Computed values

1. (1 0 0)-oriented MgO surface (P4$_2$/mnm), d$_{slab}$ = 8.3 Å: AM05 VBM depth below vacuum 5.2 eV; vs expt.: MgO (rock-salt, Fm-3m): ionisation energy 6.7 eV ((100) face)
2. ordered Sc$_{0.5}$In$_{0.5}$N (P2/m), point defect $\mathrm{Se_{N}}$ (site 4 of 4), doped with 16.7% selenium: PBEsol calculated E$_{LUMO}$ − E$_{HOMO}$ 0.000 eV
3. (0 0 1)-oriented orthorhombic Mo$_2$C surface, d$_{slab}$ = 7.8 Å: PBE average DOS within approximately ±0.2 eV of the Fermi level 0.757 states/eV per atom
4. Au2P3 (C2/m), Se substituting for P (3-fold site), 1 in 18: r2SCAN unit-cell parameter a 5.908 Å, cell length b 14.47 Å, unit cell dimension c 4.785 Å, average distance from the dopant site to its 3 nearest neighbors 2.392 Å, lattice volume change on a per-atom basis 1.565 %